Simulation summary

alpha-cristobalite silica (#92) by PBE → relative energy vs. the P3121 polymorph -7.69 meV per atom
monoclinic Se (selenium) (#12) by PBE+D4+SOC (remark: doubtful: it includes the strain energy of another functional's geometry) → relative energy vs. the P3121 polymorph 96.98 meV per atom
tetragonal AlPO4 (aluminum phosphate) (#82) by SevenNet-l3i5 (machine-learned potential) → relative energy vs. the P3121 polymorph -9.39 meV per atom
rutile (titanium dioxide) by PBEsol (remark: doubtful: it includes the strain energy of another functional's geometry) → relative energy vs. the P3121 polymorph -150.5 meV per atom
BeF2 (P6222) by r²SCAN (remark: doubtful: it includes the strain energy of another functional's geometry) → relative energy vs. the P3121 polymorph 7.05 meV per atom
orthorhombic FePO4 (iron phosphate) (#63) by PET-OMat-S (machine-learned potential) → relative energy vs. the P3121 polymorph 16.23 meV per atom
tetragonal AlNO4 (#82) by PBEsol → relative energy vs. the P3121 polymorph -36.06 meV per atom